First-principles data

Crystal	Symmetry	Functional	Remark	Result
Rb₂Co₂NpS₄	C2/m	r2SCAN	-	electrons per atom (filled shells, Rb 4p) 6.0; band centre from the Fermi level (filled shells, Rb 4p) -12.14 eV; electrons per atom (filled shells, Co 3d) 7.6; band centre from the Fermi level (filled shells, Co 3d) -2.47 eV; electrons per atom (filled shells, Np 6d) 2.2; electrons per atom (filled shells, Np 5f) 4.1
LiCrV₂O₇	C2	HSE06	-	calculated least direct gap 3.18 eV
C₁₈H₁₂Lu₂O₁₄	P-1	HSE06	-	calculated band gap 4.32 eV
Zr2Ta4Ga3C3	C2/c	r2SCAN	-	states at the Fermi level 0.28 per eV per atom
NiTh(PO₄)₂	P-3m1	r2SCAN+U	-	distance to the next valence band of its spin 0.01 eV
HfPdAuIn	F-43m	r2SCAN	-	bulk modulus 153 GPa
YTaFe₄	F-43m	r2SCAN	metallic, and in good metals electrons carry most of the heat	bulk over shear modulus 1.78; longitudinal sound speed 5.01 km/s; transverse sound speed 2.84 km/s; mean sound speed 3.16 km/s; Debye temperature 381 K; minimum lattice thermal conductivity 0.98 W/(m K)
Hf₄VIr₃	I4/mmm	r2SCAN	-	net moment 0.12 μB/atom
K₂NaAgF₄	P2/m	r2SCAN	-	electron mass (along b) 0.58 m_e; electron mass (at 12° from c) 0.63 m_e; electron mass (at 12° from the normal to the bc plane) 0.64 m_e
Gd₃LuV₄O₁₆	C222	r2SCAN	-	volume 13.5 Å³/atom
MnHfTe4	P2/m	r2SCAN+rVV10	metallic, and in good metals electrons carry most of the heat	bulk over shear modulus 2.13; longitudinal sound speed 2.60 km/s; transverse sound speed 1.39 km/s; mean sound speed 1.56 km/s; Debye temperature 151 K; minimum lattice thermal conductivity 0.32 W/(m K)
Rb₃NbPoSe₃	R3m	r2SCAN+rVV10	-	electron density of states mass 2.3 m_e; effective density of conduction states at 300 K 8.5e+19 per cm³; distance to the next conduction band 0.00 eV; hole mass 2.5 m_e; hole density of states mass 4.9 m_e; effective density of valence states at 300 K 2.7e+20 per cm³
Sr₂Ag₃InGe₄	P-4m2	r2SCAN	-	unscreened plasma energy of free electrons 4.08 eV; least unscreened plasma energy over polarisations 2.10 eV; lowest plasmon 12.63 eV; sunlight absorbed by an opaque piece 44 %; daylight through a 10 nm film 28 %; width of hyperbolic range 0.17 eV
RhAuAl2	Cm	r2SCAN	-	resistivity times mean free path along worst axis 33.1 ×10⁻¹⁶ Ω m²
La2Rh4Sn3	Cmce	r2SCAN	-	plasma frequency 2.42 eV; rms Fermi velocity 2.86 ×10⁵ m/s; resistivity times mean free path 25.9 ×10⁻¹⁶ Ω m²; lowest plasma frequency 2.09 eV; highest plasma frequency 2.64 eV; resistivity times mean free path along best axis 22.8 ×10⁻¹⁶ Ω m²
PrH2Br	R-3m	r2SCAN+rVV10	-	volume 17.8 Å³/atom